Calculated properties

With r2SCAN+rVV10//rev-vdW-DF2, we obtain for the surface reaction Si3H8(ads) → SiH3SiH2SiH2(ads) + H(ads) on Co/Si-terminated CoSi(100) initially covered with CH2CHCH2 at 3.4 per nm² (1.17 nm² of surface per periodic cell) (remark: not checked against measurements; the layer rearranges into a higher form than its reference, and a lower one may exist; it may split as it lands; the slab's lower magnetic state isn't used) a reaction energy (each species adsorbed separately) of -0.07 eV.

With r2SCAN meta-GGA, we obtain for an O atom (bonded to 4 Zn; 2.77 Å from the defect) at an O vacancy holding one H (charge -1; as H on metal; the missing O was bonded to 1 In and 2 Zn; nearest metals Zn at 1.2 Å, In at 1.8 Å, Zn at 2.0 Å, Zn at 3.2 Å and Zn at 3.3 Å) in amorphous In-Ga-Zn oxide (In:Ga:Zn = 2:1:3) (remark: such values missed their lab check; a learned potential made the glass; it may ionize in a larger cell; metals trap two of the electrons, and in HSE06 such forms are almost never as stable as charge +1) a quadrupole coupling C_Q of ¹⁷O of 2.07 MHz and a field-gradient asymmetry η of 0.79.

With r2SCAN ΔSCF, we obtain for the V_La-Ge_La associate in hexagonal lanthanum oxide [P-3m1] (charge -2, atom: O with 3 La at 2.28 to 2.30 Å, 2.5 Å from the defect) (remark: such values missed their lab check) a core-level O 1s binding-energy shift (relative to the same site in the perfect crystal) of -0.59 eV, a core-level O 1s binding-energy shift (relative to the mean over O's sites in the perfect crystal) of -0.46 eV, an initial-state part of the O 1s shift (relative to the same site in the perfect crystal) of -0.56 eV and a final-state (screening) part of the O 1s shift (relative to the same site in the perfect crystal) of -0.03 eV.

With harmonic transition-state theory on rev-vdW-DF2, we obtain for the reaction MoO2(acac)2* → MoO2(CH3C(O)CC(CH3)O)(acac)* + H* on Mo(110) precovered with 9.1 O per nm² (1.75 nm² cell, acac: acetylacetonate) (remark: this method missed its lab check on clean surfaces' barriers; the barrier may be too high, as the path starts above the reactants' lowest state; may be too fast, as any rise to the separated fragments isn't counted) a log10 of the forward rate constant in s⁻¹ (200 °C) of 1.7, a log10 of the forward rate constant in s⁻¹ (300 °C) of 3.7, a log10 of the forward rate constant in s⁻¹ (400 °C) of 5.2 and a log10 of the reaction probability per collision from the gas (300 °C, if the layer doesn't block it) of 0.0.

Calculations on Si_Hf near the a-HfO2/a-In3GaZn2O8 interface (distance to interface 1 = 2.5 Å, in a-HfO2, O coordination number 8) with HSE06 hybrid DFT (remark: one site in one model) yield a net spin moment (charge state +1) of 1 μB, a length of the Si atom's shortest bond, to O (charge state +1) of 1.622 Å, an intrinsic atomic orbital (IAO) charge of the Si atom (charge state +1) of 1.66 e and a largest Hirshfeld spin of one atom, on O (charge state +1) of 0.56 μB.

With r2SCAN on HSE06 geometries, we obtain for the Ti_Si-Si_C associate in 4H-silicon carbide (4H polytype, charge +3, spin 1/2, on the quasi-cubic site of C and the quasi-cubic site of Si, about Cs symmetry, nucleus: Si with 4 C at 1.81 to 1.93 Å, 1 Ti at 2.29 Å and 3 Si at 2.41 to 2.45 Å, part of the defect, 2.29 Å from the atom with the most spin) (remark: the ground state is unsure) a net spin on the atom (in its Voronoi cell) of 0.004 electrons.

With r2SCAN meta-GGA, we obtain for the Si_Ge-As_Ge associate in rutile germanium dioxide (q = -1, C2v) a mean distance from Si to 4 O neighbours (for the defect's Si) of 1.761 Å and a net spin moment of 0 μB.

Calculations on Y at the Cu/TiN coincidence phase boundary with (111) planes facing each other and N-terminated TiN (0.66 nm² of interface per solute atom, surface cell ratio 4:3, relative rotation 30°, residual TiN strain -2.4% / -2.4%) with RPBE (remark: not checked against measurements; an idealized interface, with no sites tried inside the TiN; may depend strongly on the coverage; the two sides sheared, so it depends on the coverage) yield a segregation energy from a substitutional site in bulk Cu (negative if bound) (most stable site) of -2.48 eV.

Calculations on La-doped polar orthorhombic HfO2 (Pca2₁) with La on 6.25% of cation sites and charge-compensating vacancies on 1.56% of O sites ((111) epitaxial film, biaxial strain of +2%, alloy modelled by one Hf30La2O63 SQS, spatially uniform switching by oxygen transit through the metal planes, via Pbcm) with r2SCAN+rVV10 yield a mean travel of the anions relative to the cations of 0.749 Å and an effective charge of an anion over its travel of -2.04 e.

Calculations on a supported Cu_3 cluster on bare InP(110) (lowest-energy structure found, unreacted with the surface) with DFT (PBEsol) (remark: the same calculation in r2SCAN+rVV10 missed its lab check; an atom lies within the surface; may include a change of the surface itself; includes the cost of raising sunken adatoms to the surface; includes a change of depth between the clusters; the intact adatom is only metastable; rests on an intact structure that is metastable against reacting with the surface; the flat form isn't level) yield an energy to detach one atom as an isolated adatom of 0.33 eV.

With optB88-vdW on rev-vdW-DF2 geometries, we obtain for an ordered monolayer of the carboxylic acid C19H38O2 (R-COOH → RCOO* + H*, R = octadecyl, H* on a surface anion) on pristine α-Al2O3(1-102) (areal density 2.74 nm⁻², 2-molecule supercell) (remark: not checked against measurements) a reaction energy per molecule (from the uncoated surface and the gas, negative if favourable) of -4.97 eV.

Calculations on the Y_C defect in Si2CN4 (silicon carbodiimide nitride) [Aea2] with r2SCAN meta-GGA yield a distance from the Y atom to its nearest neighbour, N (charge +3) of 2.34 Å, a displacement of the Y atom from the lattice site (charge +3) of 2.25 Å, a distance from the Y atom to its nearest neighbour, N (charge +2) of 2.19 Å, a displacement of the Y atom from the lattice site (charge +2) of 2.44 Å, a distance from the Y atom to its nearest neighbour, N (charge +1) of 2.15 Å and a displacement of the Y atom from the lattice site (charge +1) of 2.36 Å.

Calculations on the Ir_Zr defect in monoclinic zirconia (total magnetic moment 1 μB for q = 0 and 0 μB for q = -1) with HSE06 hybrid DFT (remark: such values missed their lab check) yield an emission width at 0 K (electron capture at charge 0) of 0.52 eV.

Calculations on a freestanding [110]-oriented nanowire, 0.59 nm in diameter, of TaN (tantalum nitride) [Fm-3m] (modeled as a periodic Ta4N4 cell of 8 atoms) with PBEsol on rescaled r2SCAN geometries (remark: this method missed its lab check on elements' work functions) yield a work function of 4.00 eV.

With RPBE//rev-vdW-DF2, we obtain for HF* dissociation to F* + H* on F-precovered (19.6 nm⁻²) Si-terminated TaSi2(10-12) (1.53 nm² of surface per periodic cell) (remark: the layer has a lower arrangement that the search missed; the surface itself rearranges; counts from the reactant's rearranged layer; the top may be too high, as its layer is in a higher form than the reactant's; may include a further rebuilding of the surface; a lower path, on which other bonds change too, may exist; it binds differently on the clean surface) an energy of the transition state less that on the clean surface, both relative to the gas of 1.92 eV.

Calculations on Si-terminated tetragonal WSi2(112) with 8.0 Cl per nm² preadsorbed plus a further adsorbed Cl atom (1.24 nm² of surface per periodic cell) with r2SCAN+rVV10//rev-vdW-DF2 (remark: the same calculation in rev-vdW-DF2 missed its lab check on clean surfaces; the surface itself rearranges; the layer rearranges into a lower form than its reference; the layer has a lower arrangement that the search missed; may include a further rebuilding of the surface) yield an adsorption energy (negative if bound) of -2.92 eV.

Calculations on the reaction AlH2(MeCp)* → AlH2* + (MeCp)* on Al-terminated D023-ZrAl3(110) with optB88-vdW//rev-vdW-DF2 (remark: this method puts whole depositions too far uphill) yield a reaction energy (each species adsorbed separately) of 0.43 eV.

Calculations on the formation of RhHClF(CO)2 from RhCl(CO)2 and HF by gas-phase oxidative addition with r2SCAN-D4//ωB97X-D3(BJ) (remark: the same calculation in ωB97M-V missed its lab check on transition metals' reaction enthalpies) yield a reaction enthalpy at 298 K of 1.3 kJ/mol.

With r2SCAN meta-GGA, we obtain for C on S's site next to a vacancy of S in 2H-WS2 [P63/mmc] (2H polytype, at the measured lattice, charge -1, Cs but nearly C3v symmetry, local vibrational mode: the 2nd highest of 3, mainly a stretch of W-C) a share of the mode's kinetic energy (on the defect's C) of 0.96, a share of the mode's kinetic energy (on a W 1.96 Å from the defect's C) of 0.03 and an angle of the motion from the c axis (for the defect's C) of 87 degrees.

Calculations on a Zn atom (bonded to 4 O; 3.43 Å from the defect) at interstitial H (charge +1; as a hydroxyl; nearest metals Zn at 2.4 Å, Ga at 2.5 Å, Zn at 2.6 Å, Ga at 2.6 Å and Zn at 2.8 Å) in amorphous Ga-Zn oxide (Ga:Zn = 1:5) with r2SCAN meta-GGA (remark: not checked against measurements; a learned potential made the glass; without the cell's charged background, about 0.2 eV higher per unit of positive charge; with the core hole its sign may differ) yield an initial-state Zn 1s binding-energy shift (relative to its element's mean in the defect-free film) of 0.24 eV and an initial-state Zn 1s binding-energy shift (relative to the same atom without the defect) of 0.09 eV.

Calculations on (111)-oriented polar orthorhombic ZrO2 (space group Pca2_1) between short-circuited (0001)-oriented ruthenium electrodes (10 cation planes thick, hcp Ru strained to fit the film, abrupt single-domain model, polarization counted from cubic fluorite, at the interface that the polarization points toward) with r2SCAN+rVV10 (remark: not checked against measurements) yield an areal density of contacts from the film's O to the electrode's Ru of 6.6 per nm², a shortest length of contacts from the film's O to the electrode's Ru of 2.03 Å, a mean length of contacts from the film's O to the electrode's Ru of 2.08 Å, an areal density of contacts from the film's Zr to the electrode's Ru of 30.6 per nm², a shortest length of contacts from the film's Zr to the electrode's Ru of 2.97 Å and a mean length of contacts from the film's Zr to the electrode's Ru of 3.36 Å.

With r2SCAN ΔSCF on r2SCAN+rVV10 geometries, we obtain for an Al atom (in C2H6Al; bonded to 2 C, and to 2 O of the surface) of the adsorbed product of the step O-H* + AlMe3 → O-AlMe2* + CH4 on hydroxylated m-HfO2(-111) with terminal and bridging OH coverages of 2.3 and 2.3 nm⁻² (coverage 0.76 × 10¹⁴ cm⁻²) (remark: not checked against measurements; the product may have lower forms) a core-level Al 2p3/2 binding-energy shift (relative to Al bonded to 3 C in gaseous AlMe3) of -1.26 eV, an initial-state part of the Al 2p3/2 shift (relative to Al bonded to 3 C in gaseous AlMe3) of 0.01 eV and a final-state (screening) part of the Al 2p3/2 shift (relative to Al bonded to 3 C in gaseous AlMe3) of -1.27 eV.

With r2SCAN ΔSCF, we obtain for an O atom (neighbours Zn at 2.07 Å (which has 4 O), In at 2.14 Å (6 O), In at 2.18 Å (5 O), In at 2.25 Å (5 O)) in amorphous In-Zn mixed oxide with a molar In-to-Zn ratio of 2:1 (non-defective cell, melt-quench realization 3) (remark: not checked against measurements; a learned potential made the glass) a core-level O 1s binding-energy shift (relative to its element's mean in the defect-free film) of 0.35 eV.

With DFT (PBEsol), we obtain for diffusion of the pair of substitutional Cu and a vacancy on Si sites in bulk fluorite NiSi2 (remark: not checked against measurements) a migration barrier of 1.57 eV.